Computed values

Zn2SnO4 (P4122) with Ce on 3.12% of the Zn sites (7.7×10²⁰ cm⁻³), periodic array of neutral dopants, site beside 4 O, at the undoped r2SCAN lattice, no spin-orbit coupling / TASK on r2SCAN geometries (remark: not checked against measurements; the relaxation didn't fully converge) / mean energy of the lowest minority-spin Ce f level in the conduction band (above the valence band edge): 5.36 eV / bottom of the lowest minority-spin Ce f level in the conduction band (above the valence band edge): 5.16 eV / top of the lowest minority-spin Ce f level in the conduction band (above the valence band edge): 5.65 eV / filling of the lowest minority-spin Ce f level in the conduction band: 0.0 % / share on Ce of the lowest minority-spin Ce f level in the conduction band: 81 %